Calculated properties

Within transition-state theory on HSE06-D3(BJ)//r2SCAN+rVV10, the reaction O-H* + WF6 → O-WF5* + HF (first ligand exchange) on α-quartz SiO2(0001) with 9.7 geminal silanols per nm² (1.44 nm² cell) (remark: r2SCAN+rVV10 missed its lab check on barriers; a lower path may exist) is found to have a decadic logarithm of the unimolecular rate constant (s⁻¹) for reaction of the adsorbed complex at 300 °C of 3.5 and a decadic logarithm of the unimolecular rate constant (s⁻¹) for reaction of the adsorbed complex at 400 °C of 4.6.